Simulation summary

We ran r²SCAN+rVV10 on the rhombohedral Fe2O3(0001)/rhombohedral Ga2O3(0001) interface and found that its ideal work of separation (W_sep) is 2.90 J/m², its minimum distance across the interface d_min is 2.10 Å and its potential step due to the interface dipole is -1.21 eV. We ran r²SCAN+rVV10 on the trigonal Te(10-10)/rhombohedral RbTbS2(10-14) interface and found that its ideal work of separation (W_sep) is 0.356 J/m², its minimum distance across the interface d_min is 2.83 Å and its potential step due to the interface dipole is 0.688 eV. When the rhombohedral Sr2NI(0001)/cubic Ge(100) interface is calculated with r²SCAN+rVV10, the ideal work of separation (W_sep) is 0.375 J/m², the minimum distance across the interface d_min is 2.83 Å and the potential step due to the interface dipole is -0.459 eV. We ran r²SCAN+rVV10 on I41/amd BaCu2O2(001) on C2/c Ba2ZnO3(001), fit 2 and found that its ideal work of separation (W_sep) is 1.53 J/m², its minimum distance across the interface d_min is 1.92 Å and its potential step due to the interface dipole is 0.396 eV. When the body-centered tetragonal In(110)/Pu2C3-type Y2C3(110) interface is calculated with r²SCAN+rVV10, the ideal work of separation (W_sep) is 1.77 J/m², the minimum distance across the interface d_min is 2.38 Å and the Φ(In) − Φ(Y2C3) is 0.973 eV. When Fm-3m Pt(100) on I41/a SrMoO4(001) is calculated with r²SCAN+rVV10 (remark: this method failed a lab check: work of separation), the ideal work of separation (W_sep) is 0.849 J/m². We ran r²SCAN+rVV10 on the orthorhombic Ir3Si4(100)/tetragonal MoSi2(001) interface and found that its ideal work of separation (W_sep) is 3.32 J/m², its minimum distance across the interface d_min is 2.27 Å and its Φ(Ir3Si4) − Φ(MoSi2) is -0.175 eV. We ran r²SCAN+rVV10 on the cubic SrTl(111)/tetragonal InBi(001) interface and found that its ideal work of separation (W_sep) is 1.14 J/m², its minimum distance across the interface d_min is 3.14 Å and its Φ(SrTl) − Φ(InBi) is -1.94 eV. We ran r²SCAN+rVV10 on the cubic TiN(100)/rhombohedral Bi2Se3(0001) interface (remark: this method failed a lab check: work of separation) and found that its ideal work of separation (W_sep) is 0.663 J/m². We ran r²SCAN+rVV10 on the cubic TiN(100)/orthorhombic Al4CO4(010) interface (remark: this method failed a lab check: work of separation) and found that its ideal work of separation (W_sep) is 0.920 J/m². We ran r²SCAN+rVV10 on P6/mmm NbAu2(11-20) on I4/mcm Co2B(101) and found that its ideal work of separation (W_sep) is 3.84 J/m², its minimum distance across the interface d_min is 2.35 Å and its Φ(NbAu2) − Φ(Co2B) is 0.728 eV. When the WC-type MoP(0001)/rhombohedral Ge4As2Te7(0001) interface is calculated with r²SCAN+rVV10 (remark: this method failed a lab check: work of separation), the ideal work of separation (W_sep) is 2.94 J/m². We ran r²SCAN+rVV10 on the hexagonal Ti5Si3(10-10)/B20 PdGa(100) interface and found that its ideal work of separation (W_sep) is 3.63 J/m², its minimum distance across the interface d_min is 2.42 Å and its Φ(Ti5Si3) − Φ(PdGa) is -0.522 eV. We ran r²SCAN+rVV10 on the fcc Al(111)/orthorhombic Ni3B(010) interface and found that its ideal work of separation (W_sep) is 4.58 J/m², its minimum distance across the interface d_min is 2.21 Å and its Φ(Al) − Φ(Ni3B) is -0.801 eV. When P63/mmc NbSe2(0001) on P42/mnm TiO2(100) is calculated with r²SCAN+rVV10 (remark: this method failed a lab check: work of separation), the ideal work of separation (W_sep) is 0.282 J/m². We ran r²SCAN+rVV10 on I41md NbP(101) on R-3m CuCrO2(11-20) (remark: this method failed a lab check: work of separation) and found that its ideal work of separation (W_sep) is 1.74 J/m². When the tetragonal ThOSe(001)/hexagonal WSe2(0001) interface is calculated with r²SCAN+rVV10, the ideal work of separation (W_sep) is 0.301 J/m², the minimum distance across the interface d_min is 3.68 Å and the potential step due to the interface dipole is -0.00143 eV. When Cmcm ZrSi2(021) on I4/mcm TlInTe2(100) is calculated with r²SCAN+rVV10 (remark: this method failed a lab check: work of separation), the ideal work of separation (W_sep) is 0.692 J/m². We ran r²SCAN+rVV10 on the α-Pt2Si(112)/bcc Nb(110) interface and found that its ideal work of separation (W_sep) is 4.23 J/m², its minimum distance across the interface d_min is 2.68 Å and its Φ(Pt2Si) − Φ(Nb) is 0.612 eV. When the fcc Ag(111)/orthorhombic LaFeO3(110) interface, coincidence cell 3 is calculated with r²SCAN+rVV10 (remark: this method failed a lab check: work of separation), the ideal work of separation (W_sep) is 0.660 J/m². When the orthorhombic BaCu2Se2(001)/orthorhombic YF3(010) interface is calculated with r²SCAN+rVV10, the ideal work of separation (W_sep) is 0.454 J/m², the minimum distance across the interface d_min is 2.64 Å and the potential step due to the interface dipole is -0.581 eV. We ran r²SCAN+rVV10 on Fm-3m LaP(100) on R-3m Sb2Te3(0001) and found that its ideal work of separation (W_sep) is 0.487 J/m², its minimum distance across the interface d_min is 3.31 Å and its potential step due to the interface dipole is -0.514 eV. We ran r²SCAN+rVV10 on P63/mmc Sm(0001) on I41/amd Mo2N(001) and found that its ideal work of separation (W_sep) is 3.26 J/m², its minimum distance across the interface d_min is 2.40 Å and its Φ(Sm) − Φ(Mo2N) is -0.347 eV. When Fm-3m Au(100) on C2/c Y2SiO5(10-1) is calculated with r²SCAN+rVV10 (remark: this method failed a lab check: work of separation), the ideal work of separation (W_sep) is 0.734 J/m².